compound & method & remark & log10 of the compensating charge density in e/cm³ \\
\hline
WS2, doped with 10^20.35 cm⁻³ Nb, grown at 1100 °C with anion share 0.85 & r2SCAN & an upper limit & 12 \\